Simulation summary

InGaZnO$_4$ in a low-density amorphous state at 5.53 g/cm³, O atom (bonded to 2 In, 1 Ga and 1 Zn at 1.85 to 2.30 Å), no defects, quench #8 by r2SCAN with semicore states (remark: such values missed their lab check; a learned potential made the glass) => ¹⁷O NMR quadrupolar coupling parameter C_Q 3.60 MHz